Calculated properties

Formula & Symmetry & Functional & Calculated band gap [eV] \\
\hline
Tl2H2I3Br & Fmm2 & HSE06 & 2.62 \\
CdAlSbS & No. 160 & B1WC & 1.03 \\